Computed values

We ran r2SCAN on an In atom (neighbours O at 2.06, 2.09, 2.13, 2.16 and 2.23 Å; nearest metal In at 3.20 Å; 2.72 Å from the defect) at interstitial H (charge +1; as a hydroxyl; nearest metals In at 2.7 Å, In at 2.7 Å, In at 2.7 Å, In at 3.2 Å and In at 3.2 Å) in non-crystalline In–Ga–Zn oxide with [In]:[Ga]:[Zn] = 10:1:1 (remark: such values missed their lab check, which had only other elements; a learned potential made the glass; the structure isn't a minimum in HSE06; the sign means little, as η is near 1) and found that its ¹¹⁵In quadrupolar coupling constant C_Q is -190 MHz and its η_Q is 0.98. When Au on Al's site next to a vacancy of Al in Al (Fm-3m) (in the lowest form on its migration path) is calculated with PBEsol (remark: a rival form or path lies close; this method missed its lab check), the P_min, lowest principal value of the elastic dipole tensor P_ij (P > 0 for expansion) is -4.3 eV, the middle principal value of the elastic dipole tensor P_ij (positive = expands the crystal) is -2.8 eV and the largest principal value of the elastic dipole tensor (positive for lattice expansion) is -2.6 eV. We ran HSE06 on r2SCAN geometries on a Zn atom (neighbours O at 1.94, 2.00 and 2.00 Å; H at 1.61 Å; nearest metal Ga at 2.81 Å; 1.61 Å from the defect) at an O vacancy with one H 2.2 Å away (charge -1; as H on metal; the missing O was bonded to 1 In, 1 Ga and 1 Zn; the metals nearest to the vacant site are In at 1.6 Å, Ga at 1.7 Å, Zn at 2.5 Å, Zn at 2.7 Å and Ga at 3.7 Å) in InGaZnO4 in the amorphous state (remark: such values missed their lab check; a learned potential made the glass; metals trap two of the electrons, and in HSE06 such forms are almost never as stable as charge +1) and found that its QCC C_Q for Zn-67 is 17.9 MHz and its η_Q is 0.72. When one N2 molecule on free-standing graphene with a divacancy whose 4 rim atoms are replaced by N is calculated with r2SCAN+rVV10 (remark: r2SCAN+rVV10 missed its lab check on the few such cases measured; the gas bonds to the opening on its way, and may stay there; the molecule splits and forms again on the way), the energy at the translocation transition state relative to the isolated gas species and membrane is 5.29 eV and the permeation barrier from the physisorbed state is 5.46 eV. When the reaction Al(CH3CH(CH2)CH3)3* → Al(CH3CH(CH2)CH3)2* + CH3CH(CH2)CH3* on Al/Sc-terminated Al3Sc(111) precovered with 2.0 acac per nm² (2.03 nm² cell, acac: acetylacetonate) is calculated with optB88-vdW//rev-vdW-DF2 (remark: the same calculation in rev-vdW-DF2 missed its lab check on clean surfaces' barriers; the layer rearranges into a higher form than its reference, and a lower one may exist), the barrier height from the adsorbed reactant to the transition state is 0.38 eV and the apparent activation energy relative to the gas-phase reactant is -0.91 eV. When Pd_5/TaC(100) (clean surface) (most stable configuration found, no reaction with the surface) is calculated with RPBE (remark: the same calculation in r2SCAN+rVV10 missed its lab check; this method wrongly makes the bulk metal magnetic), the E_form per atom (vs. bulk metal) is 0.07 eV. We ran r2SCAN on an O atom (bonded to 1 In and 3 Zn; 3.95 Å from the defect) at interstitial H (charge -1; as a hydroxyl; nearest metals Zn at 2.4 Å, Ga at 2.6 Å, Zn at 2.6 Å, Ga at 2.7 Å and Zn at 2.8 Å) in non-crystalline In–Ga–Zn oxide with [In]:[Ga]:[Zn] = 1:1:4 (remark: such values missed their lab check; a learned potential made the glass; the structure isn't a minimum in HSE06; it may ionize in a larger cell; metals trap two of the electrons, and in HSE06 such forms are almost never as stable as charge +1; includes a lasting rearrangement of the glass) and found that its oxygen-17 quadrupolar coupling C_Q is -2.12 MHz and its η_Q is 0.59. When the band of the skeletal bend at CH bonded to two C and Ru (2 modes per cell) at the reacting site before the step O-Ru(C5H5)(CO)2* + H2O → O-Ru(OH)(CO)2* + CpH (earlier: RuCpEt(CO)2 binds at O-H and loses Et as C2H6) on hydroxylated (101) face of α-cristobalite SiO2 with 4.9 OH nm⁻² present as single silanols (1.6 nm² surface cell) is calculated with r2SCAN+rVV10 (remark: not checked against measurements), the out-of-plane IR intensity per cell is 8.4 km/mol. When the band of the antisymmetric deformation of CH3 bonded to Ir (mixed with the umbrella of CH3 bonded to N; antisymmetric deformation of CH3 bonded to Si; 2 modes per cell) at the reacting site after the step SiMe3* → SiMe2* + Me* (earlier: SiMe3(NMe2) dissociates at its bond to NMe2) on clean Ir(111) (1.0 nm² surface cell) is calculated with rev-vdW-DF2 (remark: not checked against measurements; the product may have lower forms), the out-of-plane IR intensity per cell is 1.3 km/mol. We ran DD-PBE0 on HSE06 geometries on the Va_O–F_O center in zircon-type ZrSiO4 (charge 0, spin 1/2, about Cs symmetry, nucleus: Si with 2 O at 1.68 Å, with the most spin) (remark: this charge is never the stable one; the isotropic part lacks core polarization) and found that its isotropic hyperfine interaction with the ²⁹Si nucleus is 13.5 MHz and its anisotropic HF interaction constant b for ²⁹Si (defined by A∥ = a + 2b) is -49.1 MHz. We ran HSE06 on the P_In–C_P center in zincblende InP (charge 0, spin 1/2, about Cs symmetry, nucleus: In with 4 P at 2.56 to 2.57 Å, 6.57 Å from the atom with the most spin) and found that its spin density integrated over the atom's Voronoi cell is 0.009 electrons, its integrated s spin density inside the atomic PAW sphere is 0.003 electrons, its p-orbital spin population in the atom's PAW sphere is 0.005 electrons and its d-projected spin magnetization within the atom's PAW sphere is 0.001 electrons. When an O atom (bonded to 1 In and 3 Zn; 3.72 Å from the defect) at interstitial H (charge +1; as a hydroxyl; nearest metals Zn at 2.4 Å, Ga at 2.4 Å, In at 2.4 Å, In at 2.5 Å and Zn at 2.6 Å) in non-crystalline In–Ga–Zn oxide with [In]:[Ga]:[Zn] = 5:1:3 is calculated with r2SCAN (remark: such values missed their lab check; a learned potential made the glass), the oxygen-17 quadrupolar coupling C_Q is 2.35 MHz and the η_Q is 0.16. When ZrCp(NMe2)3 adsorbed on Ge(100)-(2×1), with one H on each dimer atom (coverage 0.78 per nm², reacted: ZrC11H24N3 (with H from the surface, on Ge)) is calculated with ωB97M-V//r2SCAN+rVV10 (remark: not checked against measurements; other products may be lower), the energy of reactive adsorption from the gas phase, negative for exothermic adsorption is -1.16 eV. When interstitial S in TaN (P-62m) (S takes a site of N and pushes that atom out, under 1 bar each of H2S and H2, if no compound forms) is calculated with PBEsol on rescaled r2SCAN geometries (remark: not checked against measurements; the small cell strains the interstitial, raising its energy), the log₁₀ solubility of S (S/host atomic ratio) at 100 °C is -63.2, the log₁₀ solubility of S (S/host atomic ratio) at 400 °C is -36.2 and the log₁₀ solubility of S (S/host atomic ratio) at 800 °C is -23.6. We ran rev-vdW-DF2 on an ordered monolayer of the amine C18H39N (R-NH2 → RNH2*, R = octadecyl) on bare AlN(10-10) (2.59 molecules per nm², 2 per cell) (remark: not checked against measurements; protons moved, so the layer isn't quite the equation's product) and found that its per-molecule reaction energy ΔE_r (from the uncoated surface and gaseous reactant, ΔE_r < 0 favorable) is -3.93 eV and its monolayer formation energy per unit area from the uncoated surface and the gas (negative if favourable) is -10.2 eV/nm². When a slab model of the monoclinic Hf0.5Zr0.5O2 (-111) surface (P21/c, free-standing, 6 cation layers) (alternate hafnium and zirconium planes, bare faces, 2 dysprosium in place of hafnium and 1 oxygen vacancy per 44 Å² cell, dopants in the second cation layer) is calculated with r2SCAN+rVV10 (remark: not checked against measurements; includes a move of the O vacancy to the surface), the solution energy per dysprosium atom from bixbyite Dy2O3, releasing monoclinic HfO2 is 0.176 eV per Dy and the change in the vacuum level difference across the slab relative to the undoped slab (surface closer to the dopants minus surface farther away) is -0.39 eV. When the Nb_Ir defect in IrAl (#221) is calculated with r2SCAN, the net Bader charge of niobium is -0.44 e, the local magnetic moment on Nb is 1.07 μB, the V_rel is 5.8 Å³, the shortest Nb-Al interatomic distance is 2.63 Å and the shortest Nb-Ir interatomic distance is 3.02 Å. When the band of the Si-N stretch of NH2 bonded to Si (mixed with the motion of the slab's own bonds; 2 modes per cell) at the reacting site after the step N-H* + RuCp2 → N-Ru(C5H5)* + CpH on β-Si3N4(0001) covered with NH2 (6.0 nm⁻²) and NH (6.0 nm⁻²) (1.5 nm² surface cell) is calculated with PBEsol (remark: not checked against measurements; the product may have lower forms; rough, from few k-points), the per-cell infrared absorption intensity summed over x and y in the surface plane is 190 km/mol. When Ge diffusion along the Σ7 (21-30)[0001] symmetric tilt grain boundary in hcp Ru is calculated with r2SCAN (remark: this method missed its lab check), the activation energy for diffusion along [0001] (including any defect formation energy) is 2.27 eV and the activation energy for diffusion along [4-510] (including any defect formation energy) is 3.49 eV. We ran r2SCAN on Pca2₁ HfO2 with Sc on 12.5% and Mo on 6.25% of the cation sites (zero pressure, one Hf26Sc4Mo2O64 SQS) (remark: not checked against measurements) and found that its Hill average of the bulk modulus, K_H is 183 GPa and its shear modulus G (VRH) is 102 GPa. When Hf on Ga's site next to Mg on Ga's site in β-Ga2O3 (C2/m) (charge +1, spin 1/2, on the Ga site with 6 O at a mean 2.00 Å and the Ga site with 6 O at a mean 2.00 Å, about C1 symmetry, nucleus: O with 2 Ga at 1.92 to 2.09 Å and 1 Mg at 2.12 Å, with the most spin) is calculated with r2SCAN on HSE06 geometries, the nuclear quadrupole coupling constant of ¹⁷O is -10.9 MHz and the spin density integrated over the atom's Voronoi cell is 0.725 electrons. When [Hf(C6H5O)(OH)(H2O)6]²⁺ in aqueous solution (dodecahedral, singlet, ligand bound by 1 phenolic O; ligand, in any protonation state: phenolate) is calculated with B3LYP-D4/C-PCM with no outer waters, the Hf–phenolic O bond length is 2.013 Å, the Hf–O_OH distance is 2.011 Å, the shortest bond distance between hafnium and an aqua ligand is 2.278 Å and the greatest hafnium–oxygen bond length to an aqua ligand is 2.372 Å. When Ni(CH2CHCH2)(CH2CHCH)* → Ni(CH2CHCH2)* + CH2CHCH* on the Ni/Si-terminated NiSi(010) surface (b < a < c) is calculated with harmonic transition-state theory on optB88-vdW//rev-vdW-DF2 (remark: the same calculation in rev-vdW-DF2 missed its lab check on barriers), the log10 of the rate constant of the forward reaction in s⁻¹ at 200 °C is 6.2, the log10 of the rate constant of the forward reaction in s⁻¹ at 300 °C is 7.4, the log10 of the rate constant of the forward reaction in s⁻¹ at 400 °C is 8.3 and the log₁₀(k_−1/s⁻¹), reverse step, per site with θ = 1 for each reacting adsorbate, T = 300 °C is 0.9. When an O atom (bonded to 3 Ga; 3.74 Å from the defect) at an O vacancy with one H 2.0 Å away (charge -1; as H on metal; the missing O was bonded to 1 In and 2 Ga; the metals nearest to the vacant site are In at 1.5 Å, Ga at 2.0 Å, Ga at 2.6 Å, Zn at 3.3 Å and Ga at 3.4 Å) in non-crystalline In–Ga–Zn oxide with [In]:[Ga]:[Zn] = 2:3:1 is calculated with HSE06 on r2SCAN geometries (remark: such values missed their lab check; a learned potential made the glass; it may ionize in a larger cell; metals trap two of the electrons, and in HSE06 such forms are almost never as stable as charge +1), the oxygen-17 quadrupolar coupling C_Q is 5.03 MHz. When ZrN (100) surface, bare before adsorption, with 1.2 × 10¹⁴ S atoms/cm² adsorbed (0.84 nm² supercell) is calculated with r2SCAN+rVV10, the initial-state mean Bader charge of the surface zirconium atoms that go on to bond 1 added S is 1.99 e, the mean net atomic charge (Bader) after modification, surface Zr with 1 added S neighbors is 2.14 e, the mean Zr–N back-bond length before modification, for back bonds that stay intact, surface Zr bonded to 1 of the added S is 2.268 Å and the d_bb(Zr–N), mean over intact back bonds, after modification, surface Zr bonded to 1 added S is 2.333 Å. When an O atom (bonded to 1 In and 3 Zn; 3.64 Å from the defect) at interstitial H (charge +1; as a hydroxyl; nearest metals Zn at 2.2 Å, Zn at 2.4 Å, Zn at 2.5 Å, Zn at 2.6 Å and Zn at 3.0 Å) in amorphous ternary oxide containing indium and zinc in a mole ratio of 1 to 5 is calculated with r2SCAN (remark: not checked against measurements; a learned potential made the glass; includes a lasting rearrangement of the glass; without the cell's charged background, about 0.2 eV higher per unit of positive charge; with the core hole its sign may differ), the initial-state O 1s core-level binding energy shift relative to the O average in the defect-free film is 0.10 eV and the ΔE_B(O 1s, initial state) with respect to the same site in the defect-free cell is 0.01 eV. When an O atom (bonded to 3 Ga; to 4 Ga without the defect; 3.99 Å from the defect) at an O vacancy holding one H (charge -1; as H on metal; the missing O was bonded to 2 Ga and 1 Zn; nearest metals Ga at 1.7 Å, Zn at 2.0 Å, Ga at 2.5 Å, Zn at 3.0 Å and Ga at 3.1 Å) in amorphous ternary oxide containing gallium and zinc in a mole ratio of 2 to 1 is calculated with HSE06 on r2SCAN geometries (remark: such values missed their lab check; a learned potential made the glass; metals trap two of the electrons), the oxygen-17 quadrupolar coupling C_Q is 5.00 MHz. We ran LC-ωPBE-D3(BJ)/SMD//B3LYP-D4 on Si–N bond scission by NH4⁺/HF2⁻ in water for the SiH(OH)2-NHSiH3 cluster model of silicon nitride (3 additional explicit water molecules, 1 M preassociated etchant, associative pathway) (remark: this method missed its lab check; ωB97M-V's Si-N barriers are far below those from measured etch rates) and found that its activation free energy at 25 °C (largest rise from the reactants or any earlier minimum) is 46.9 kJ mol⁻¹ and its log10(k_Eyring/s⁻¹) per bond at 25 °C with 1 mol/L pre-associated etchant is 4.6. When an individual B atom on the (111) surface of Pt is calculated with r2SCAN+rVV10 (remark: the program warned about an electronic state), the minimum adatom–Pt distance in the ground-state adsorption geometry is 1.96 Å, the h_ad at the global-minimum site (zero at the clean surface's outermost atom) is 1.05 Å, the net Bader charge at the lowest-energy adsorption site is 0.90 e, the unsigned Hirshfeld spin moment of the adatom in its ground-state adsorption site is 0.00 μB and the E_hcp − E_fcc is 0.011 eV. When the ligand transfer F* + HCl → Cl* + HF, which hands Cl to a top Al atom (originally bonded to 5 F) on surface site with coordination number 5 on α-AlF3(01-12) (1.92 nm² supercell) is calculated with HSE06-D3(BJ)//r2SCAN+rVV10 (remark: not checked against measurements; the ligand ends on another atom), the energy of the separated products relative to the separated reactants is 0.25 eV. When the W_Zn defect in MgZnSe2 (#115) (ordered alloy, chemical potentials referenced to the elemental phases) is calculated with r2SCAN+rVV10 with HSE06 band edges (remark: not checked against measurements), the midgap formation energy is 4.22 eV and the favoured charge state with the Fermi energy at the middle of the band gap is 1 e. When a-In-Zn-O (In:Zn = 2:1) containing an O_i defect (at a site where it rests at charge 0 as a peroxide ion, with O bonded to In at 2.26 Å, In at 2.31 Å, In at 2.34 Å, and O bonded to In at 2.22 Å, In at 2.33 Å, Zn at 2.47 Å) is calculated with r2SCAN (remark: a learned potential made the glass; not checked against measurements, and a related check on crystals missed; a single hole may be bound too weakly; one site in one model; includes a lasting rearrangement of the glass), the U_eff is -0.17 eV.